First-principles data

formula & space group & case & method & remark & result \\
\hline
monoclinic Na3InP2 & #14 & Sn substitutional on In (SnIn) (site 1 of 2), site fraction 1/8 & DFT-LDA & doubtful: it includes the strain energy of another functional's geometry & substitution energy 0.7 eV \\
monoclinic ScMoO4F (110) surface & #12 & slab thickness = 10.5 Å & HISS & - & calculated band gap 6.0 eV \\